We ran r2SCAN+SOC + Boltzmann transport with a constant mean free path on La3Pt3Bi4 (I-43d) (r2SCAN structure) (remark: not checked against measurements; without dispersion, so weakly bound layers or chains may lie too far apart) and found that its three-axis-averaged transverse orbital Δρ/ρ(0) at Bℓ = 100 T nm (ℓ the mean free path) is 6.3 %, its three-axis-averaged transverse orbital Δρ/ρ(0) at Bℓ = 1000 T nm (ℓ the mean free path) is 110 %, its longitudinal orbital magnetoresistance Δρ/ρ at Bℓ = 100 T nm, averaged over three axes is 3.4 % and its longitudinal orbital magnetoresistance Δρ/ρ at Bℓ = 1000 T nm, averaged over three axes is 29 %.

When Ba5Al5Pb (P-6m2) (r2SCAN structure) is calculated with PBEsol + Boltzmann transport with a constant mean free path (remark: not checked against measurements), the three-axis-averaged transverse orbital Δρ/ρ(0) at Bℓ = 100 T nm (ℓ the mean free path) is 1.8 %, the three-axis-averaged transverse orbital Δρ/ρ(0) at Bℓ = 1000 T nm (ℓ the mean free path) is 38 %, the longitudinal orbital magnetoresistance Δρ/ρ at Bℓ = 100 T nm, averaged over three axes is 0.61 % and the longitudinal orbital magnetoresistance Δρ/ρ at Bℓ = 1000 T nm, averaged over three axes is 10 %.

We ran PBEsol + Boltzmann transport with a constant mean free path on Zr2CS MAX phase (r2SCAN-relaxed structure) (remark: not checked against measurements) and found that its three-axis-averaged transverse orbital Δρ/ρ(0) at Bℓ = 100 T nm (ℓ the mean free path) is 3.3 %, its three-axis-averaged transverse orbital Δρ/ρ(0) at Bℓ = 1000 T nm (ℓ the mean free path) is 110 %, its longitudinal orbital magnetoresistance Δρ/ρ at Bℓ = 100 T nm, averaged over three axes is 1.5 % and its longitudinal orbital magnetoresistance Δρ/ρ at Bℓ = 1000 T nm, averaged over three axes is 28 %.

When cubic perovskite ScRh3B (r2SCAN-relaxed structure) is calculated with r2SCAN + Boltzmann transport with a constant mean free path (remark: not checked against measurements), the three-axis-averaged transverse orbital Δρ/ρ(0) at Bℓ = 100 T nm (ℓ the mean free path) is 0.94 %, the three-axis-averaged transverse orbital Δρ/ρ(0) at Bℓ = 1000 T nm (ℓ the mean free path) is 26 %, the longitudinal orbital magnetoresistance Δρ/ρ at Bℓ = 100 T nm, averaged over three axes is 0.78 % and the longitudinal orbital magnetoresistance Δρ/ρ at Bℓ = 1000 T nm, averaged over three axes is 20 %.

When Pd2Zn (Pnma, orthorhombic) (r2SCAN-relaxed structure, b < a < c) is calculated with PBEsol + Boltzmann transport with a constant mean free path (remark: not checked against measurements), the three-axis-averaged transverse orbital Δρ/ρ(0) at Bℓ = 100 T nm (ℓ the mean free path) is 2.9 %, the three-axis-averaged transverse orbital Δρ/ρ(0) at Bℓ = 1000 T nm (ℓ the mean free path) is 48 %, the longitudinal orbital magnetoresistance Δρ/ρ at Bℓ = 100 T nm, averaged over three axes is 0.85 % and the longitudinal orbital magnetoresistance Δρ/ρ at Bℓ = 1000 T nm, averaged over three axes is 12 %.

We ran HSE06 + Boltzmann transport with a constant mean free path on SrHg2 (Imma, orthorhombic) (r2SCAN-relaxed structure, a < b < c) (remark: not checked against measurements) and found that its three-axis-averaged transverse orbital Δρ/ρ(0) at Bℓ = 100 T nm (ℓ the mean free path) is 2.9 %, its three-axis-averaged transverse orbital Δρ/ρ(0) at Bℓ = 1000 T nm (ℓ the mean free path) is 59 %, its longitudinal orbital magnetoresistance Δρ/ρ at Bℓ = 100 T nm, averaged over three axes is 1.2 % and its longitudinal orbital magnetoresistance Δρ/ρ at Bℓ = 1000 T nm, averaged over three axes is 20 %.

When antiperovskite Y3InC (r2SCAN-relaxed structure) is calculated with PBEsol + Boltzmann transport with a constant mean free path (remark: not checked against measurements; its Fermi surface is small, so slight doping could change this greatly), the three-axis-averaged transverse orbital Δρ/ρ(0) at Bℓ = 100 T nm (ℓ the mean free path) is 7.4 %, the three-axis-averaged transverse orbital Δρ/ρ(0) at Bℓ = 1000 T nm (ℓ the mean free path) is 190 %, the longitudinal orbital magnetoresistance Δρ/ρ at Bℓ = 100 T nm, averaged over three axes is 0.87 % and the longitudinal orbital magnetoresistance Δρ/ρ at Bℓ = 1000 T nm, averaged over three axes is 5.8 %.

When K6ZnBi5 (Pmmn, orthorhombic) (r²SCAN meta-GGA geometry, axes labelled b, c, a from longest to shortest) is calculated with HSE06 + Boltzmann transport with a constant mean free path (remark: not checked against measurements; without dispersion, so weakly bound layers or chains may lie too far apart; its Fermi surface is small, so slight doping could change this greatly), the three-axis-averaged transverse orbital Δρ/ρ(0) at Bℓ = 100 T nm (ℓ the mean free path) is 1.7 %, the three-axis-averaged transverse orbital Δρ/ρ(0) at Bℓ = 1000 T nm (ℓ the mean free path) is 100 %, the longitudinal orbital magnetoresistance Δρ/ρ at Bℓ = 100 T nm, averaged over three axes is 1.3 % and the longitudinal orbital magnetoresistance Δρ/ρ at Bℓ = 1000 T nm, averaged over three axes is 47 %.